Computed values

We ran PBE0@PBE on zinc blende CdTe [F-43m] and found that its calculated max. energy gap near EF is 2.225 eV and its calculated E_LUMO − E_HOMO is 2.225 eV. As measured, it has a band gap of 1.47 eV (direct).
We ran PBE0 on a neutral Sn-on-Ge antisite defect (site 1 of 2) in SnHfGe2O8 [I-4] (24 atoms/cell) and found that its calculated max. energy gap near EF is 4.722 eV and its calculated E_LUMO − E_HOMO is 4.722 eV.
We ran r²SCAN on 4H-ZnS [P63mc] and found that its calculated max. energy gap near EF is 2.770 eV and its calculated E_LUMO − E_HOMO is 2.770 eV. Measurements on it find a band gap of 3.85 eV (4H).
We ran rev-vdW-DF2 on 2H-WS2 (at a (0001) biaxial strain of +2.4%) and found that its calculated max. energy gap near EF is 0.745 eV and its calculated E_LUMO − E_HOMO is 0.745 eV. As measured, unstrained WS2 (P63/mmc) has a band gap of 1.35 eV (indirect).
We ran HSE06@PBE on In2AlN3 [P3m1] and found that its calculated max. energy gap near EF is 1.237 eV and its calculated E_LUMO − E_HOMO is 1.237 eV.
We ran GGA-PBE on a neutral vacancy on the O sublattice (next to 1 Ti) in ordered PbZr0.5Ti0.5O3 [P4mm] (30 atoms/cell) and found that its calculated max. energy gap near EF is 1.760 eV and its calculated E_LUMO − E_HOMO is 0.000 eV.
We ran r²SCAN on alpha-CdSO4 and found that its calculated max. energy gap near EF is 3.722 eV and its calculated E_LUMO − E_HOMO is 3.722 eV.
When a neutral Ga-on-Al antisite (site 2 of 2) in Ga2Al3P5 [Imm2] (30-atom cell) is calculated with HSE06@PBE, the calculated max. energy gap near EF is 2.290 eV and the calculated E_LUMO − E_HOMO is 2.290 eV.